Computed values

Formula & Space group & System & Functional & Remark & Result \\
\hline
gas-phase ion-pair formation e⁻ + WOCl4(SMe2) → WOCl3(SMe2)⁺ + Cl⁻ + e⁻ & - & - & B2GP-PLYP-D3(BJ)//ωB97X-D3(BJ) & not checked against measurements & 0 K thermochemical limit for the reaction 6.48 eV \\
gas-phase reaction Cr(acac)3 + H2O → Cr(OH)(acac)2 + Hacac & - & acac: acetylacetonato & transition-state theory on r2SCAN-D4//PBE0-D3(BJ) & not checked against measurements; the saddle lies below the separated products; the barrier from the reactants' complex may be much higher & log10 k$_{eff}$ (s⁻¹) per molecule at 100 Pa co-reactant pressure and 200 °C -7.2; log10 k$_{eff}$ (s⁻¹) per molecule at 100 Pa co-reactant pressure and 300 °C -5.4; log10 k$_{eff}$ (s⁻¹) per molecule at 100 Pa co-reactant pressure and 400 °C -4.1 \\
interstitial H segregated to the tetragonal MoSi$_{2}$(110)/TiN(111) interface with Ti termination of the TiN & - & area per solute 0.71 nm², supercell with 4:9 surface cells, rotation angle 0.1°, in-plane strains in TiN of 0.9% and 0.6% & r²SCAN & this method missed its lab check; an idealized interface, with no sites tried inside the TiN; the conductor would break within itself first & ΔW$_{sep}$ per solute atom (Rice-Wang), solute on the TiN fracture surface, negative for embrittlement -1.23 eV; segregation-induced change in W$_{sep}$ per unit area (solute staying on the TiN fracture surface) -0.28 J/m^2 \\
dissociative ionization of gas-phase CFBr$_{2}$ by electron impact to give CBr$_{2}$⁺ + F + 2e⁻ & - & - & ωB97M-V//ωB97X-D3(BJ) & not checked against measurements & 0 K thermochemical limit for the reaction 13.05 eV \\
reaction HOI(g) → IO(g) + H(g) & - & - & B2GP-PLYP-D3(BJ)//ωB97X-D3(BJ) & not checked against measurements & bond dissociation energy at 0 K 4.15 eV \\
amorphous SiO2 with 1.4 free OH per nm² & - & top Si atom (originally bonded to 4 O) carrying 1 SCH3 (the surface has 1 H on its O atoms), 1.45 nm² cell & r2SCAN+rVV10 & one patch of a glass that a learned potential made; the site is in a strained three-membered ring; the surface is metastable, as it has a lower form & Bader charge on Si 3.23 e; Σq_Bader over the ligands -0.68 e; displacement of the Si atom away from the surface -0.30 Å; shortest Si–surface bond length 1.60 Å; number of bonds still linking the Si atom to the surface 2 \\
dissociative electron attachment to gas-phase InH(NH$_{3}$) yielding H⁻ and In(NH$_{3}$) & - & - & ωB97M-V//ωB97X-D3(BJ) & not checked against measurements & 0 K thermochemical limit for the reaction 1.84 eV \\
m-HfO$_{2}$ (001) slab in vacuum (P21/c, 6 cation layers) & - & double-sided H$_{2}$O adsorption, 2 per side per 26 Å² cell & PBEsol on r2SCAN+rVV10 geometries & the same calculation in r2SCAN+rVV10 missed its lab check & E$_{surf}$ (mean of both faces, relative to the crystal and free H2O at 0 K) -0.1 J/m^2; ΔE$_{ads}$ per H$_{2}$O vs. the bare slab (exothermic if negative) -1.514 eV \\
the gas-phase reaction Hf(CH3O)(MeCp)2(CH3) + HOSiH2OSiH2OH → Hf(OSiH2OSiH2OH)(MeCp)2(CH3) + CH3OH & - & second reactant: a molecular model of a pair of neighbouring silanols; surface modeled: silica & ωB97X-D3(BJ) & - & R_Hf–O (reacting bond in reactant 1) 1.95 Å; Hf-O Mayer BO (reacting bond, reactant 1) 1.03; first reactant's Hirshfeld charge on hafnium 0.56 e; length of the reacting H–O bond in the second reactant 0.97 Å; H–O Mayer bond order in the second reactant (reacting bond) 0.93 \\
amorphous In-Ga oxide (In:Ga = 1:5) & - & O atom (bonded to 1 In and 2 Ga; 2.70 Å from the defect) at an O vacancy (charge +2; the missing O was bonded to 4 Ga; nearest metals Ga at 2.2 Å, Ga at 2.2 Å, Ga at 2.5 Å, Ga at 2.7 Å and Ga at 3.5 Å) & r²SCAN & such values missed their lab check; a learned potential made the glass & NQCC C_Q for ¹⁷O 4.68 MHz; electric field gradient asymmetry parameter 0.86 \\
adsorbate-free Mo(110) & - & surface Mo atom (bonded to H and 10 Mo, and to Si of the adsorbate; 0.1 Å above the adsorbate-free surface's top heavy atom; one of 6 alike) beside intact adsorbed trisilylamine, surface concentration Γ = 0.89 nm⁻² & RPBE ΔSCF on r2SCAN+rVV10 geometries & its lab check passed, but had no case like this; partly dissociated, with a bond stretched by over 18%; at best metastable, as a reacted form is lower & Mo 3d5/2 core-level binding energy relative to E$_{F}$ (calibrated against one experimental peak) 227.69 eV; Mo 3d5/2 chemical shift referenced to the substrate's own Mo 3d5/2 line -0.21 eV \\
Pd$_{2}$Al & #62 & structure optimized with r2SCAN, axes chosen so that c > a > b & LAK + Boltzmann transport with a constant mean free path & not checked against measurements & orbital MR (B ⊥ I, Bλ = 100 T nm, three-axis average) 1.8 %; orbital MR (B ⊥ I, Bλ = 1000 T nm, three-axis average) 42 %; longitudinal orbital magnetoresistance Δρ/ρ at Bℓ = 100 T nm, averaged over three axes 1.2 %; longitudinal orbital magnetoresistance Δρ/ρ at Bℓ = 1000 T nm, averaged over three axes 25 % \\
atomic N adsorbed on 4H-SiC(0001), with one OH on each top Si atom & - & coverage 1.02 per nm² & ωB97M-V//r2SCAN+rVV10 & not checked against measurements; an idealized termination; at best metastable, as a reacted form is lower in r2SCAN+rVV10 & adsorbate binding energy E$_{b}$ (more negative = stronger binding) -0.07 eV; adsorption energy relative to ½ N$_{2}$ 4.94 eV \\
the gas-phase insertion BCl3 + SiCl2 → BCl2SiCl3 & - & - & transition-state theory with Eckart tunneling on ωB97M-V//ωB97X-D3(BJ) & this method missed its lab check on rates; may be far slower at low pressure & log10 k$_{HPL}$ at 100 °C (k in cm³/molecule/s) -15.2; log10 k$_{HPL}$ at 200 °C (k in cm³/molecule/s) -15.0; log10 k$_{HPL}$ at 300 °C (k in cm³/molecule/s) -14.9; log10 k$_{HPL}$ at 400 °C (k in cm³/molecule/s) -14.7 \\
Ti(NH$_{2}$)(HI)I$_{3}$* on N/Ti-terminated TiN(100) & - & - & r2SCAN+rVV10//rev-vdW-DF2 & the same calculation in rev-vdW-DF2 missed its lab check; a pose with a barely broken bond is lower; some starts fell apart, so it may be short-lived & formation energy w.r.t. Ti(s) + HI(g) + NH$_{3}$(g) + H$_{2}$(g) -7.80 eV \\
reduced-density amorphous InGaZnO$_{4}$ (ρ = 4.75 g cm⁻³) & - & O atom (bonded to 1 In, 1 Ga and 2 Zn; 3.78 Å from the defect) at an O vacancy holding one H (charge +1; as H on metal; the missing O was bonded to 2 In, 1 Ga and 1 Zn; nearest metals Zn at 2.1 Å, Ga at 2.2 Å, In at 2.6 Å, In at 2.7 Å and Ga at 3.3 Å) & HSE06 on r2SCAN geometries & such values missed their lab check; a learned potential made the glass & NQCC C_Q for ¹⁷O -2.86 MHz \\
interstitial H near the interface of amorphous Al2O3 on amorphous SiO2 & - & 3.5 Å into the amorphous SiO2 from interface 2, bonded to 1 O at charge +1, bonded to 2 Al at charge -1 & HSE & one site in one model; a metastable level; its depth differs with its charge; this method missed its lab check; includes rebonding & vertical defect level above the valence band edge of amorphous Al$_{2}$O$_{3}$, charge state -1 to 0 -0.10 eV; reorganisation energy released in charge state 0 after vertical charge transition from -1 2.37 eV; ΔQ (0/-1) 13.9 amu^½ Å \\
β-Si$_{3}$N$_{4}$ & - & O in an interstitial position next to a C dopant on a N site ($\mathrm{O_{i}}$–$\mathrm{C_{N}}$), charge +2, spin 1/2, on the N site with 3 Si at a mean 1.73 Å, about C1 symmetry, nucleus: Si with 3 N at 1.67 to 1.70 Å and 1 O at 1.78 Å, 2.62 Å from the atom with the most spin & r2SCAN on HSE06 geometries & the isotropic part lacks core polarization & isotropic part of the ²⁹Si hyperfine tensor -33.9 MHz; anisotropic part b of the silicon-29 hyperfine interaction (where A∥ = a + 2b) -2.76 MHz \\
gas-phase dissociative ionization e⁻ + TaF5(PMe3) → TaF5⁺ + PMe3 + 2 e⁻ & - & - & ωB97M-V//ωB97X-D3(BJ) & not checked against measurements & 0 K thermochemical limit for the reaction 14.62 eV \\
an isolated pair of neutral C and Xe atoms & - & lowest electronic state found, the interaction energy over the bare nuclei's repulsion & scalar-relativistic r2SCAN & not checked against measurements & V(r)/[Z₁Z₂e²/(4πε₀r)] at a separation of 1.6 Å 0.00158; V(r)/[Z₁Z₂e²/(4πε₀r)] at a separation of 1.8 Å 0.000607; V(r)/[Z₁Z₂e²/(4πε₀r)] at a separation of 2 Å 0.000144; V(r)/[Z₁Z₂e²/(4πε₀r)] at a separation of 2.2 Å -6.73e-05; V(r)/[Z₁Z₂e²/(4πε₀r)] at a separation of 2.4 Å -0.000147 \\
bare Ru(0001) & - & reaction PhCOOH → C7H5O2* + H* (by C-H scission; PhCOOH = benzoic acid), 1.01 nm² cell, gas at 10 Pa & transition-state theory on r2SCAN+rVV10 & this method missed its lab check on sticking probabilities; assumes that the H is carried off; with estimated vibrations & common logarithm of the net per-site reaction rate in s⁻¹ at 150 °C, competition from other reactions ignored 4.1; common logarithm of the net per-site reaction rate in s⁻¹ at 250 °C, competition from other reactions ignored 4.3; common logarithm of the net per-site reaction rate in s⁻¹ at 350 °C, competition from other reactions ignored 4.3; common logarithm of the net per-site reaction rate in s⁻¹ at 450 °C, competition from other reactions ignored 4.2 \\
Br ligand loss on Al/Sc-terminated Al$_{3}$Sc(111) (Al(N(CH$_{3}$)$_{2}$)Br$_{2}$* → Al(N(CH$_{3}$)$_{2}$)Br* + Br*) & - & - & harmonic transition-state theory on RPBE//rev-vdW-DF2 & - & log10 k$_{fwd}$ (s⁻¹) at 200 °C 12.8; log10 k$_{fwd}$ (s⁻¹) at 300 °C 12.9; log10 k$_{fwd}$ (s⁻¹) at 400 °C 13.0; base-10 logarithm of the per-site reverse rate constant in s⁻¹ at 300 °C and unit coverages 9.6; common logarithm of the reaction probability per molecule striking the surface from the gas at 300 °C 0.0 \\
wz-GaN with a cation-site La concentration of 8.33% & - & (0001) film, -2% biaxial strain, one Ga$_{44}$La$_{4}$N$_{48}$ SQS, lowest-barrier unconstrained switching path found, 48 f.u. & r2SCAN+rVV10 & - & volume per cation site (TS) 23.87 Å3; c/a (TS) 1.709; theoretical band gap (at the transition state) 1.9 eV \\
Ta$_{2}$N & #162 & Ru solute, Δμ$_{i}$ ≤ 0 and vacancy E$_{f}$ ≥ 0 as the only bounds on the rich limits, no limits from other compounds & optB86b-vdW on r2SCAN geometries & the same calculation in r2SCAN missed its lab check & activation energy for Ta-vacancy-mediated diffusion at equilibrium under Ta-rich conditions, referenced to the most stable site 5.42 eV; equilibrium activation energy Q for diffusion via Ta vacancies in the N-rich limit, measured from its lowest-energy site 3.87 eV \\
a-InGaZnO (In:Ga:Zn = 2:1:1) & - & Ga atom (bonded to 5 O; to 4 O without the defect; 3.51 Å from the defect) at an O vacancy holding one H (charge +1; as H on metal; the missing O was bonded to 1 Ga and 2 Zn; nearest metals Ga at 1.9 Å, Zn at 2.0 Å, Zn at 2.8 Å, Zn at 3.0 Å and Zn at 3.3 Å) & r²SCAN & not checked against measurements; a learned potential made the glass; without the cell's charged background, about 0.2 eV higher per unit of positive charge; with the core hole its sign may differ & initial-state Ga 1s core-level binding energy shift relative to the Ga average in the defect-free film -0.20 eV; defect-induced initial-state shift in the Ga 1s binding energy of the same atom -0.04 eV \\
cubic BP & - & In dopant on a B site (InB), defect conc. 1E20/cm³, charge 0 & HSE06 (partly with r2SCAN force constants) + T-matrix and Boltzmann transport & the same calculation in r2SCAN missed its lab check; from a small supercell, whose images affect the defect strongly & lattice thermal conductivity κ$_{L}$ at 300 K for a boundary mean free path of 20 nm 26.8 W/m·K; lattice thermal conductivity κ$_{L}$ at 300 K for a boundary mean free path of 100 nm 58.4 W/m·K; lattice thermal conductivity κ$_{L}$ at 300 K for a boundary mean free path of 1000 nm 92.2 W/m·K \\
free pair of neutral helium and nickel atoms & - & lowest electronic state found, unrestricted calculation & scalar-relativistic r2SCAN & - & net unpaired electron count at an internuclear distance of 1.2 Å 0.00; net unpaired electron count at an internuclear distance of 1.5 Å 2; net unpaired electron count at an internuclear distance of 1.6 Å 2; net unpaired electron count at an internuclear distance of 1.8 Å 2; net unpaired electron count at an internuclear distance of 2 Å 2; net unpaired electron count at an internuclear distance of 2.2 Å 2 \\
Na$_{2}$Tl & #20 & r2SCAN-optimized geometry with lattice parameters a < c < b & r²SCAN & its Fermi surface is small, so slight doping could change this greatly & specific Sharvin conductance, (001) plane 0.0472 ×10¹⁵ S/m²; specific Sharvin conductance, (100) plane 0.0496 ×10¹⁵ S/m²; specific Sharvin conductance, (010) plane 0.0413 ×10¹⁵ S/m²; specific Sharvin conductance, (110) plane 0.0474 ×10¹⁵ S/m²; specific Sharvin conductance, (101) plane 0.0488 ×10¹⁵ S/m²; specific Sharvin conductance, (011) plane 0.0467 ×10¹⁵ S/m² \\
hydroxylated wz-ZnO(0001) (5.6 μ-OH nm⁻²) & - & C atom (in C6H6N; bonded to N and 2 C) of the adsorbed product of the step OH* + aniline → NHPh* + H2O, surface concentration Γ = 0.92 nm⁻² & r2SCAN+rVV10 & the slab has an unscreened polarization field; the product may have lower forms & length of the C–N bond 1.36 Å; interatomic distance between bonded C atoms 1.42 Å; perpendicular height above the outermost heavy atom of the adsorbate-free substrate 1.5 Å \\
AlH(CH$_{3}$)Cl* dissociation into AlHCl* and CH$_{3}$* on the Al/Ni-terminated NiAl(110) surface & - & - & optB88-vdW//rev-vdW-DF2 & this method puts whole depositions too far uphill & reaction energy for separately adsorbed reactants and products 0.76 eV \\
am-In$_{2}$O$_{3}$ & - & O atom (bonded to 4 In; 2.90 Å from the defect) at an O vacancy holding one H (charge +1; as H on metal; the missing O was bonded to 3 In; nearest metals In at 2.2 Å, In at 2.2 Å, In at 2.3 Å, In at 3.8 Å and In at 3.8 Å) & r²SCAN & such values missed their lab check; a learned potential made the glass & NQCC C_Q for ¹⁷O -2.08 MHz; electric field gradient asymmetry parameter 0.17 \\
clean copper (111) surface & - & H2 adsorbed on a full inhibitor layer of HCOOH (bound by HCOOH → CHO2* + ½ H2; 6.7 per nm²), in-plane cell area 1.48 nm² & r2SCAN+rVV10 & - & shift in the slab cell's dipole moment caused by adsorption (positive end towards vacuum counted as positive) -0.03 e Å; adsorption-induced work function change 0.04 eV; ZPE correction to E$_{ads}$ 0.07 eV; adsorption entropy ΔS$_{ads}$ at 250 °C and 1 bar, harmonic approximation -84 J/(mol K) \\